{"compound": "gaseous SiCl2(NMe2)2", "system": "name: dichlorobis(dimethylamino)silane", "method": "ωB97M-V//ωB97X-D3(BJ)", "cation relaxation energy (E_relaxed − E_neutral geometry) [eV]": -0.66}
{"compound": "a parallel bilayer of H-MoTe2 in AbA BcB stacking", "system": "at -2% biaxial strain, sites lettered from the bottom, anions in capitals", "method": "r2SCAN+rVV10", "remark": "not checked against measurements", "interlayer gap Δz between the interfacial atomic planes [Å]": 3.619, "potential step ΔV (upper minus lower vacuum) [mV]": -41.9, "rigid-layer shear (C) mode frequency [cm^-1]": 13.8, "interlayer breathing frequency ω_LB in the rigid-layer model [cm^-1]": 23.1, "energy difference between the two topmost valence bands at K [meV]": 48, "V_top − V_bottom (mean electrostatic potential at each layer's atoms) [mV]": -39.3}